DFT results

When lithium hexafluoroplatinate(IV) (Li2PtF6) (P42/mnm) is calculated with HSE, the calculated electronic band gap is 4.75 eV. We ran HSE on the (10-11) surface of W4Ni9 (R-3m) (11.8 Å film) and found that its calculated electronic band gap is 0.00 eV. When the (100) surface plane of titanium monosilicide (TiSi) (Cmmm) (5.4 Å thick film) is calculated with GGA-PBEsol, the calculated electronic band gap is 0.00 eV. Measurements on bulk TiSi (Pnma) find a band gap of 0 eV (metallic, no gap). We ran HISS+SOC on MgPb2I6 (C2/m) and found that its calculated electronic band gap is 2.57 eV. When the (010) surface plane of Ti2ZnGe3 (Amm2) (3.7 Å thick film) is calculated with SG4, the calculated electronic band gap is 0.00 eV. When BeCdHg3S5 (P1) is calculated with evGW0@r2SCAN, the calculated electronic band gap is 1.39 eV. When Rb2AlGaSe3S (P1) is calculated with HSE, the calculated electronic band gap is 3.61 eV. When the (0001) surface of NiAl6 (R-3) (11.2 Å film) is calculated with PBEsol+DMFT, the calculated electronic band gap is 0.00 eV. We ran GGA-PBEsol on the (001) surface of TlI3 (Pnma) (14.4 Å film) and found that its calculated electronic band gap is 1.59 eV. We ran evGW@r2SCAN on Bi2GeO5 (Cmc21) and found that its calculated electronic band gap is 4.02 eV. As measured, Bi2GeO5 (orthorhombic, Cmc21) has an optical gap of 3.35 eV (powder, nanostructure, from absorption edge near 370 nm, nanosheet microflowers, UV-vis diffuse reflectance). We ran HSE on the (110) surface of Ir5Rh (Amm2) (5.8 Å film) and found that its calculated electronic band gap is 0.00 eV. We ran HSE on a (110) thin film of BaPdS2 (~11 Å thick, outermost Ba replaced by Ca) and found that its calculated electronic band gap is 1.58 eV.